With r²SCAN+rVV10, we obtain for ZrMoSe3Te in P3m1 (shear strain of +3% between the [1-100] and [0001] directions) an average distance from each atom to its closest neighbor of 2.647 Å, a shortest Zr nearest-neighbour distance of 2.666 Å and a d_max from Zr to its first coordination shell of 2.684 Å.
Calculations on hafnium silicide (Hf3Si2) in P4/mbm (biaxial ε∥ = -1%, (001) plane) with vdW-DF-cx yield a density of states within about 0.2 eV of the Fermi energy of 0.702 states/eV per atom, a strain energy per atom of 2.765 meV per atom and a mean in-plane stress σ∥ (positive = tensile) of -2.667 GPa.
With HISS, we obtain for CdHg2ZnTe2S2 in Amm2 a calculated band-gap energy of 0.95 eV.
Calculations on lanthanum tantalum arsenide (LaTaAs2) in R-3m (constrained to the LaHfAs2 lattice) with r2SCAN yield an average distance from each atom to its closest neighbor of 2.805 Å and an avg. NN distance at the Ta site (6 neighbors) of 2.718 Å.